Calculated properties

With r2SCAN+D3(BJ), we obtain for TaPt$_4$S$_7$Se$_3$ (space group P3m1, #156) an electronic DOS in a window of about ±0.4 eV centered on the Fermi energy of 0.192 states/eV per atom.
Calculations on Mn$_5$Ir (space group Cmmm, #65) with optB86b-vdW yield an electronic DOS in a window of about ±0.4 eV centered on the Fermi energy of 1.187 states/eV per atom and a maximum atom-resolved spin moment of 3.102 Bohr magnetons.
With HSE03, we obtain for Pt$_3$CoCu$_6$Al$_2$ (space group Cm, #8) an electronic DOS in a window of about ±0.4 eV centered on the Fermi energy of 0.249 states/eV per atom, a spin polarisation in the vicinity of the Fermi level of -1.66 % and a maximum atom-resolved spin moment of 2.091 Bohr magnetons.
Calculations on Ti6W5Co (space group Immm) with r2SCAN yield an electronic DOS in a window of about ±0.4 eV centered on the Fermi energy of 1.031 states/eV per atom.
With HSE06, we obtain for Fe$_2$GaC (space group P$\bar{6}$m2, #187) (-2% (10$\bar{1}$0) biaxial strain) an electronic DOS in a window of about ±0.4 eV centered on the Fermi energy of 0.240 states/eV per atom and a maximum atom-resolved spin moment of 1.928 Bohr magnetons.
With WC, we obtain for CoNiAl$_{12}$ (space group P$\bar{1}$, #2) (+2.4% uniaxial strain parallel to [001]) an electronic DOS in a window of about ±0.4 eV centered on the Fermi energy of 0.400 states/eV per atom.
With PBEsol, we obtain for MoS$_3$ (space group P$\bar{4}$2$_1$m, #113) an electronic DOS in a window of about ±0.4 eV centered on the Fermi energy of 0.577 states/eV per atom.
Calculations on Nb$_2$Co$_5$NiAl$_4$ (space group I4/mmm, #139) with r2SCAN+rVV10 yield an electronic DOS in a window of about ±0.4 eV centered on the Fermi energy of 0.504 states/eV per atom.
Calculations on NbSe$_2$ (space group P6$_3$/mmc, #194) with r2SCAN+D3(BJ) yield an electronic DOS in a window of about ±0.4 eV centered on the Fermi energy of 0.599 states/eV per atom.
Calculations on Ni$_5$In$_2$ (space group Cccm, #66) with PBEsol yield an electronic DOS in a window of about ±0.4 eV centered on the Fermi energy of 1.018 states/eV per atom, an arithmetic mean of the Voigt and Reuss shear moduli of 61.89 GPa, an E$_{Hill}$ of 164.8 GPa, a Hill-averaged Poisson ratio of 0.331, a polycrystalline longitudinal elastic wave velocity v$_l$ of 5.094 km/s and a transverse sound velocity v$_t$ of the polycrystalline aggregate of 2.558 km/s.
With optB88-vdW, we obtain for Ta$_2$VSnSe$_8$ (space group P3m1, #156) (-1% uniaxial strain parallel to [11$\bar{2}$0]) an electronic DOS in a window of about ±0.4 eV centered on the Fermi energy of 0.494 states/eV per atom, a spin polarisation in the vicinity of the Fermi level of 33.24 % and a maximum atom-resolved spin moment of 1.384 Bohr magnetons.
Calculations on orthorhombic Ni$_2$Ge with AM05 yield an electronic DOS in a window of about ±0.4 eV centered on the Fermi energy of 0.467 states/eV per atom.